First-principles data

| crystal | symmetry | system | functional | remark | result |
|---|---|---|---|---|---|
| CuRu2(P2O7)2 | P-1 | evaluated at temperature T = 600 K | r²SCAN | - | κ_lat 2.2 W m⁻¹ K⁻¹; κ_lat without phonon-isotope scattering 2.2 W m⁻¹ K⁻¹; phonon thermal conductivity κph in grains of size 100 nm 1.9 W m⁻¹ K⁻¹; thermal diffusivity due to phonons 0.74 mm²/s; CV 2.95 MJ/(m³ K); heat-capacity-weighted anharmonic phonon linewidth as a percentage of frequency 4.8 |
| La2Ru3RhGe4 | P-4m2 | - | r²SCAN | - | resistivity temperature coefficient α at 300 K 0.36 % per K; ρ(77 K) 4.2 μΩ-cm; ρ_wire (8 nm, 300 K, best of three axes) 27 μΩ-cm; current-weighted carrier mean free path ℓ (300 K) 8.2 nm; Drude lifetime τD at T = 300 K 15 fs; κe (Wiedemann–Franz, 300 K) 29 W m⁻¹ K⁻¹ |
| Li2BaMg2Ge2 | R-3m | - | r2SCAN with spin–orbit coupling | The undoped crystal's own electrons and holes change the coefficient by 10 μV/K or more up to 10²⁰ per cm³ at 300 K, up to 10²⁰ at 600 K and up to 10²⁰ at 900 K, and the second set's often at heavier doping and lower temperature too. Those values, of which some even have their sign reversed, hang on the overlap, and on giving electrons and holes the same relaxation time. r2SCAN can close a real gap. HSE06 gives these bands no gap | undoped electrical conductivity over relaxation time along the a axis at 300 K 9.3 ×10¹⁸ per Ω m s; undoped electrical conductivity over relaxation time along the a axis at 600 K 14 ×10¹⁸ per Ω m s; undoped electrical conductivity over relaxation time along the a axis at 900 K 19 ×10¹⁸ per Ω m s; intrinsic c-axis conductivity per unit relaxation time (σc/τ) at T = 300 K 9.8 ×10¹⁸ per Ω m s; intrinsic c-axis conductivity per unit relaxation time (σc/τ) at T = 600 K 14 ×10¹⁸ per Ω m s; intrinsic c-axis conductivity per unit relaxation time (σc/τ) at T = 900 K 18 ×10¹⁸ per Ω m s |
| InCrO3 | Pnma | at 600 K | r2SCAN+U | - | cubic-to-harmonic force ratio in percent at classical thermal displacements 20; percentage share of four-phonon interactions in the scattering of heat-conducting phonons 22; off-diagonal contribution to lattice thermal conductivity in percent 31 |